DFT results

The neutral point defect $\mathrm{In_{Ga}}$ (site 2 of 3) in Al2 Ga3 In1 N6 (space group P3m1) (36-atom cell, from the pure elements) was studied in DFT (PBE) (remark: doubtful: it includes the strain energy of another functional's geometry), where its defect formation enthalpy ΔH$_f$ equals 1.70 eV.